PET-MAD-S 1.6 (machine-learned potential) run on TiTaWAl (No. 216) finished: polycrystalline longitudinal sound velocity = 4.551 km s⁻¹, polycrystalline transverse sound velocity = 2.263 km s⁻¹, Debye temperature from elastic constants = 297.5 K
hybrid DFT (HSE06) run on ordered In₀.₅Al₁.₅NAs (No. 156) (remark: without LO-TO splitting) finished: highest phonon wavenumber at q = 0 (without LO–TO splitting) = 729 1/cm
DFT (PBEsol) run on Sc₂PbTiO₆ (No. 146), +3.6% biaxial strain in the (0001) plane, other dimensions held finished: static dielectric constant = 46
DFT (r2SCAN) run on Cu₂AgZn (No. 99) finished: electronic density of states near the Fermi level (within about 0.2 eV) = 0.280 states/eV per atom, average Fermi velocity = 10.99 10⁵ m/s, unscreened plasma energy averaged over polarisation directions = 8.918 eV, free-carrier plasma energy in the ab plane = 8.990 eV, Drude plasma energy ħω_p along the c axis = 8.771 eV, orientation-averaged ρλ product = 7.431 10⁻¹⁶ Ω m²
DFT (r2SCAN) run on Rb₄H₄TeSSe₂ (No. 8), on the lattice of Cs4H4TeSSe2 finished: average nearest-neighbor distance ⟨d_NN⟩ = 2.114 angstrom, Rb-site bond distance averaged over the first neighbor shell = 3.719 angstrom
DFT (PBEsol) run on Ga₃BP₄ (No. 160) finished: incompressibility = 96 GPa
hybrid DFT (HSE06) run on Nb₃Al₃Si₂C₄ (No. 164) finished: enthalpy of formation = -0.2 eV atom⁻¹
HSEsol run on Ba₂GaO₄ (No. 139) finished: atomic volume = 15 A^3/atom
DFT-LDA run on Ti₂HgCl₄ (No. 12), at 2 GPa finished: calculated minimum vertical band gap = 0.235 eV
DFT-LDA run on LiMgSc₂Pt₂ (No. 2) finished: electronic density of states near the Fermi level (within about 0.4 eV) = 0.619 states/eV per atom
DFT-LDA run on WZn₂Ga (No. 123) finished: electronic density of states near the Fermi level (within about 0.2 eV) = 0.601 states/eV per atom, average Fermi velocity = 4.021 10⁵ m/s
DFT (PBEsol) run on AgAuCuVTe4 (P222) finished: lowest q = 0 optical phonon frequency ν_opt (minus sign if imaginary) = 38.58 1/cm